DFT results

| Compound | Case | Theory | Remark | Result |
|---|---|---|---|---|
| amorphous SiO2 with 4.1 OH per nm² | N atom (in C4H12N, which has no bond to the surface; bonded to 2 H and 2 C; donating 2 H bonds to O) of reacted HNEt2 (turned into C4H12N (with H from the slab, with no bond to the surface)), coverage 0.69 per nm² | PBEsol ΔSCF on r2SCAN+rVV10 geometries | its lab check passed, but had no case like this; one small patch, and a learned potential made the glass; the surface is metastable, as it has a lower form; other products may be lower | N 1s XPS peak position on a binding-energy scale zeroed at the adsorbate-free surface's vacuum level and calibrated with one measured line 407.12 eV |
| amorphous Si3N4 with 4.3 NH2 and 4.3 NH per nm² | surface N atom (bonded to 2 H and Si, and to Hf of the adsorbate; level with the adsorbate-free surface's top heavy atom) beside intact adsorbed HfI4, coverage 0.86 per nm² | r2SCAN ΔSCF on r2SCAN+rVV10 geometries | its lab check passed, but had no case like this; one small patch, and a learned potential made the glass; the surface is metastable, as it has a lower form; at best metastable, as a reacted form is lower | N 1s XPS peak position on a binding-energy scale zeroed at the adsorbate-free surface's vacuum level and calibrated with one measured line 403.25 eV; EB(N 1s) − EB(substrate N 1s) 2.23 eV; N 1s BE shift from the substrate line (initial-state part only) 1.78 eV; final-state term of ΔEB(N 1s) relative to the substrate peak 0.45 eV |